With r2SCAN+rVV10, we obtain for lone Ag adatom on a suspended 1H-MoS2 sheet, one layer thick, where the three S columns around one ring are vacant (remark: this method missed its lab check) a −ΔE_ads at the most stable site, relative to the free atom of 3.34 eV, a ΔETS for atom permeation, referenced to the gas-phase atom of -0.93 eV, a most favorable site energy measured from bulk silver of -0.18 eV, an energy change on moving one Ag atom from the bulk to the transition state for crossing the sheet of 2.24 eV, an energy at the most stable site relative to an adatom on the pristine sheet of -2.47 eV and an energy at the through-sheet saddle point with respect to an adatom on the defect-free sheet of -0.06 eV.

Calculations on an O atom (bonded to 1 In and 2 Ga; 3.79 Å from the defect) at interstitial H (charge -1; as H on metal; nearest metals Zn at 1.7 Å, Zn at 1.7 Å, In at 2.7 Å, In at 3.2 Å and Zn at 3.4 Å) in amorphous phase of In-Ga-Zn-O with 2:1:2 cation stoichiometry with DFT (r2SCAN) (remark: not checked against measurements; a learned potential made the glass; usually not the lowest form at this charge; without the cell's charged background, about 0.2 eV higher per unit of positive charge; with the core hole its sign may differ) yield an O 1s binding energy shift in the initial-state approximation, relative to the O mean in the pristine film of 0.34 eV and a change in the atom's initial-state O 1s binding energy on introducing the defect of -0.05 eV.

With r2SCAN+rVV10, we obtain for an F atom (in F3Ge; bonded to Ge) of reacted GeF4 (split into F3Ge (on Cu) and F (on Cu)) on bare Cu(111) (coverage 1.14 per nm²) (remark: other products may be lower) a d(F–Ge) of 1.72 Å and a height relative to the topmost heavy atom of the surface before adsorption of 3.8 Å.

Calculations on H hopping between interstitial positions in trigonal tungsten carbide (W2C) (P-31m, no. 162) with PBEsol on rescaled r2SCAN geometries (remark: not checked against measurements; reaching this path from the most stable site may cost more) yield a classical (001) in-plane migration barrier (no ZPE) of 0.45 eV and an activation energy for migration in the (001) plane including r2SCAN zero-point energy of 0.54 eV.

With ωB97X-D3(BJ), we obtain for gaseous CF3CF2CHF2 (name: 1,1,1,2,2,3,3-heptafluoropropane) an energy of zero-point vibrations of 1.376 eV.

Calculations on Co diffusion by exchange with a vacancy in cubic intermetallic RuTi (Pm-3m, no. 221) (on the Ti sublattice, in a pair with one Ti vacancy) with DFT (r2SCAN) (remark: this method missed its lab check; an upper bound) yield an extrinsic diffusion activation energy (fixed vacancy concentration) of 2.93 eV.

With rev-vdW-DF2, we obtain for Hf(OtBu)4 adsorbed on bare TiN(100) (associative (non-dissociative) adsorption at 0.56 nm⁻²) a shortest adsorbate–surface Hf–N distance of 2.01 Å.

Calculations on the ligand redistribution WOF4(g) + SiH2Cl2(g) → WOClF3(g) + SiH2ClF(g) with CCSD(T)//ωB97X-D3(BJ) (remark: not checked against measurements; part of the path wasn't followed, so the barrier may be higher; its basis overbinds saddles with such heavy atoms, so the barrier is probably too low) yield an activation enthalpy ΔH‡ at 298 K for the singlet pathway from isolated reactants of 47.3 kJ/mol.

With LAK, we obtain for orthorhombic intermetallic Lu2Pt (Pnma, no. 62) (geometry optimized at the r²SCAN level, axis convention b < a < c) a mean Fermi velocity vF of 2.76 ×10⁵ m/s.

Calculations on tetragonal (P42/nmc) ZrO2 with La on 6.25% of the cation sites, Ge on 3.12% of the cation sites and compensating vacancies on 1.56% of the O sites (stress-free, one quasi-random Zr29La2GeO63 cell) with r2SCAN+rVV10 (remark: not checked against measurements) yield a BH of 195 GPa and a Hill average of the shear modulus, μH of 60 GPa.

With DD-r2SCAN, we obtain for substitutional Re on the Si site (ReSi) in alpha-quartz SiO2 (P3_221, no. 154) (minimum-energy configuration at every charge state) (remark: the supercell may bias an open shell's anisotropy; not checked against measurements) a sensitivity of the defect formation energy to biaxial tensile strain in the (001) plane, charge state +1, electron chemical potential at the VBM of -9 meV/%, a rate of change of the formation energy with uniaxial-stress tensile strain along [100], q = +1, Fermi energy at the valence band edge, lowest value over orientations of -14 meV/% and a formation energy change per unit tensile strain under [100] uniaxial stress, highest value over orientations, q = +1, EF at the valence band maximum of 17 meV/%.

Calculations on Si-Si oxidation in the Si(OH)3-SiH3 silicon cluster model by H2O2(aq) (1 further explicit water, etchant at 1 mol/L, multistep oxidation) with LC-ωPBE-D3(BJ)/SMD//B3LYP-D4 (remark: this method missed its lab check) yield a Gibbs free energy of the reactant complex relative to the separated reactants at 25 °C of 27.2 kJ/mol, a Gibbs free energy of the first transition state (Si-O bond formation and 2 H transfers) relative to the separated reactants at 25 °C of 113.6 kJ/mol, a G(adduct intermediate) − G(separated reactants) at 25 °C of 60.6 kJ/mol, a Gibbs energy at 25 °C of the second activated complex (formation of Si–O, scission of Si–Si and O–O, transfer of hydrogen) taking the separated reactants as zero of 117.3 kJ/mol and a free energy of the product complex with respect to the isolated reactants at 25 °C of -519.9 kJ/mol.

Calculations on the reaction Al(CH3CH(CH2)CH3)3* + TiCpCl3* → Al(CH3CH(CH2)CH3)3Cl* + TiCpCl2* on Al-terminated γ-TiAl(110) with optB88-vdW//rev-vdW-DF2 (remark: this method puts whole depositions too far uphill) yield a ΔE_rxn (species adsorbed separately) of -1.11 eV.

With rev-vdW-DF2, we obtain for substitutional B on one Si site 0.4 Å below the Si-terminated TaSi2(10-12) surface (B does not stay on-site when relaxed) a perpendicular height of boron measured from the outermost atoms of the clean surface of -1.24 Å, a distance of B from the ideal lattice position of 0.93 Å, a shortest d(B–Si) of 2.06 Å, a shortest d(B–Ta) of 2.29 Å, an AIM atomic charge q_B of -1.25 e and a maximum host-atom displacement Δr_max of 0.17 Å.

Calculations on an anatase cell of 8 TiO2 units with 5 of its titanium atoms replaced by hafnium (single quasirandom configuration, fully relaxed at zero pressure) with DFT (PBEsol) (remark: the same calculation in r2SCAN+rVV10 missed its lab check; these methods wrongly put other TiO2 phases below rutile) yield an energy difference ΔE relative to the rutile structure of -55.5 meV per formula unit.

With r2SCAN+rVV10, we obtain for Al_Hf–V_O pair at the 180° (010) DW in polar o-phase Hf0.5Zr0.5O2 (Pca2_1) (with the tetragonal pattern reversed and the polar layers in register, which is locally Pbca, cations ordered in planes that alternate along c, charge +1, defect at (0, 0, 0) and (-0.25, -0.25, -0.25) of the non-polar parent's cell, 3-fold O site, one defect per 53 Å² of wall) (remark: the defect changes its form as the wall passes) a shortest Al bond length in the preferred domain of 1.83 Å and a Bader charge of Al in its preferred domain of 2.59 e.

Calculations on V_Ag at the (111) ISF in cubic Ag (Fm-3m, no. 225) (with respect to the same site in the bulk) with RPBE on rescaled r2SCAN geometries (VASP) (remark: not checked against measurements) yield a site energy at 1.2 Å from the fault center (hexagonal stacking) of -0.003 eV and an E_seg (cubic stacking, 3.6 Å from the fault midplane) of -0.001 eV.

Calculations on the removal of one surface atom as WCl5(g) on initially clean W(110) after adsorption of 7.1 Cl atoms per nm² (surface area of 0.85 nm² per cell) with rev-vdW-DF2//r2SCAN+rVV10 (remark: not checked against measurements; an upper bound) yield a ΔE_rem (minimum over sites found, any ligands supplied by the surface) of 10.18 eV.

With harmonic transition-state theory on optB88-vdW//rev-vdW-DF2, we obtain for the SiFI2(a) → SiI2(a) + F(a) step on the C49-TiSi2(021) slab terminated by Si (bulk cell with a < c < b) (remark: the same calculation in rev-vdW-DF2 missed its lab check on barriers; the surface itself rearranges; only an estimate, as no saddle converged) a 200 °C forward rate constant, log10(k/s⁻¹) of 6.4, a 300 °C forward rate constant, log10(k/s⁻¹) of 7.5 and a 400 °C forward rate constant, log10(k/s⁻¹) of 8.3.

With r2SCAN+rVV10//rev-vdW-DF2, we obtain for the reaction Al(Me-amd)(CH3)* → Al(CH3)* + Me-amd* on Al-terminated RuAl(100) (Me-amd: N,N'-dimethylacetamidinate) (remark: this method puts whole depositions too far uphill) a ΔE_rxn (species adsorbed separately) of 0.38 eV.

Calculations on the first intermediate in the aqueous cleavage of the Si-N bond of Si(NHSiH3)2(NH2)-NHSiH3 (a cluster model of silicon nitride) by water (helped by H3PO4) (3 further explicit waters, etchant at 1 mol/L, associative path; at this point: adduct) with B3LYP-D4/C-PCM yield a Si–N_LG distance (LG: leaving group) of 1.773 Å, a d(Si–O) of the new bond of 1.873 Å and a new bond–leaving group bond angle of 90 deg.

With RPBE//rev-vdW-DF2, we obtain for the reaction step Ta(NH)Cl(ad) → Ta(HCl)N(ad) over ε-TaN(10-11) with nitrogen termination (remark: only an estimate, as no saddle converged) an activation energy (Ea) relative to the adsorbed reactant state of 2.79 eV.

Calculations on the removal of one surface atom as InF3(g) on surface-hydroxylated bixbyite In2O3(111) (3.4 × 10¹⁴ bridging OH/cm²) after HF uptake of 2.3 × 10¹⁴ cm⁻² (surface area of 1.78 nm² per cell) with HSE06//r2SCAN+rVV10 (remark: not checked against measurements; a rebuilt layer, which a real surface needn't reach; an upper bound) yield a ΔE_rem (minimum over sites found, any ligands supplied by the surface) of 5.96 eV.

With DFT (PBEsol), we obtain for polar orthorhombic (Pca21) Hf0.25Zr0.75O2 with Ce on 3.12% of the cation sites (mechanically free, single Zr24Hf7CeO64 SQS, monodomain, long axis as 1, polarization as 3, sign of P taken from the fluorite reference) (remark: not checked against measurements) a stress-form piezoelectric constant (e33) of -1.57 C/m², a stress-form piezoelectric constant (e31) of -1.54 C/m², a stress-form piezoelectric constant (e32) of -1.71 C/m², a stress-form piezoelectric constant (e15) of -0.23 C/m² and a stress-form piezoelectric constant (e24) of 0.75 C/m².